| compound | space group | theory | electron effective mass mn* (density of states) [mₑ] | conduction-band effective DOS at 300 K [cm^-3] | energy offset of the second conduction band from the first [eV] | effective mass of holes [mₑ] | effective hole mass for density of states calculations [mₑ] | effective DOS Nv (T = 300 K) [cm^-3] |
|---|---|---|---|---|---|---|---|---|
| Ce4ThO10 | I4/m | r2SCAN | 38 | 5.8e+21 | 0.00 | 1.7 | 7.4 | 5e+20 |
| Tl₃MgHg₂F₉ | P-3m1 | r2SCAN | 2.7 | 1.1e+20 | 0.67 | 5.4 | 18 | 1.9e+21 |